DFT results

1. TiPtS4 (P2/m, monoclinic): PBE (remark: doubtful: it includes the strain energy of another functional's geometry) formation energy per atom -0.82 eV per atom
2. Lu4Ni7Ge6 (Im-3m, cubic): PBE formation energy per atom -0.67 eV per atom
3. Li2TaNbO6 (C2/c): MACE-MPA-0 (machine-learned potential) formation energy per atom -2.71 eV per atom
4. KLi2AuO2 (P1): PBE+D3 (remark: doubtful: it includes the strain energy of another functional's geometry) formation energy per atom -1.20 eV per atom
5. In2Ga3N5 (R3m, rhombohedral): PET-OMat-S+D3(BJ) (machine-learned potential) formation energy per atom -0.32 eV per atom
6. In4Ga4P5As3 (Cm, monoclinic): PET-OMat-S (machine-learned potential) formation energy per atom -0.28 eV per atom
7. monoclinic ZrO2 (P2_1/c, monoclinic): LDA (remark: doubtful: it includes the strain energy of another functional's geometry) formation energy per atom -3.87 eV per atom [experiment: formation enthalpy -261.5 kcal/mol, or -3.78 eV/atom (monoclinic, 298 K)]
8. ZrSiO4 (Cmmm, orthorhombic): r2SCAN formation energy per atom -3.07 eV per atom [experiment: ZrSiO4 (zircon, I41/amd): formation enthalpy -2033.4 kJ/mol (298 K)]
9. ZrPd6Ge3Si3 (P-6m2): PBEsol formation energy per atom -0.46 eV per atom
10. Sn3SSeTe (P3m1, trigonal): LDA+SOC (remark: doubtful: it includes the strain energy of another functional's geometry) formation energy per atom -0.41 eV per atom
11. RuCo2Si6 (P-3m1, trigonal): TPSS (remark: doubtful: it includes the strain energy of another functional's geometry) formation energy per atom -0.38 eV per atom
12. ThZn2 (P6/mmm, hexagonal): PBEsol formation energy per atom -0.26 eV per atom
13. IrO2 (Pa-3): SevenNet-l3i5 (machine-learned potential) formation energy per atom -0.68 eV per atom [experiment: IrO2 (P42/mnm): formation enthalpy -241.5 kJ/mol (298 K)]
14. Ga2AlSbAs2 (Pm, monoclinic): r2SCAN formation energy per atom -0.40 eV per atom
15. AlBNSb (Pmm2): PET-MAD-S 1.6 (machine-learned potential) formation energy per atom 0.01 eV per atom
16. Mn2CrCP (Cmcm): PBE formation energy per atom -0.24 eV per atom
17. BaMnPBi (I4/mmm, tetragonal): MACE-MPA-0 (machine-learned potential) (remark: not the ground state) formation energy per atom -0.54 eV per atom
18. Ba2YAg3O6 (P4/mmm, tetragonal): SevenNet-l3i5 (machine-learned potential) formation energy per atom -1.57 eV per atom
19. MgZn2O3 (P3m1), P3m1 order with 33% unlike pairs: PBE+D3 formation energy per atom -1.88 eV per atom
20. Ag2PdSn (P4/nmm, tetragonal): PBE (remark: doubtful: it includes the strain energy of another functional's geometry) formation energy per atom -0.16 eV per atom
21. Mn2BiI (P3m1): PBE formation energy per atom 0.24 eV per atom
22. ZrTiGe2Se8 (Immm): MACE-MPA-0 (machine-learned potential) formation energy per atom -0.50 eV per atom
23. NiPSe3 (R-3, rhombohedral): rev-vdW-DF2 (remark: not the ground state) formation energy per atom -0.12 eV per atom
24. ScNbP2 (Pmc2_1, orthorhombic): MACE-MPA-0 (machine-learned potential) formation energy per atom -0.91 eV per atom
25. SnPb2CGe2 (P3m1, trigonal): rev-vdW-DF2 formation energy per atom 0.73 eV per atom
26. Al4P3Sb (Amm2, orthorhombic): PBE formation energy per atom -0.45 eV per atom
27. In6Ga2Te3Se5 (Pm, monoclinic): SCAN (remark: doubtful: it includes the strain energy of another functional's geometry) formation energy per atom -0.51 eV per atom
28. Rh3Al4 (I4/mmm, tetragonal): PBEsol formation energy per atom -0.91 eV per atom
29. ScNbO4 (P-4m2, tetragonal): SevenNet-0+D3(BJ) (machine-learned potential) formation energy per atom -2.97 eV per atom
30. ThHf2O6 (P-31m, trigonal): BLYP (remark: doubtful: it includes the strain energy of another functional's geometry) formation energy per atom -3.80 eV per atom
31. Ca2MgF6 (P-3m1, trigonal): PET-MAD-S 1.6 (machine-learned potential) formation energy per atom -4.05 eV per atom
32. Lu3Si2F (P-4m2, tetragonal): PBE (remark: doubtful: it includes the strain energy of another functional's geometry) formation energy per atom -0.98 eV per atom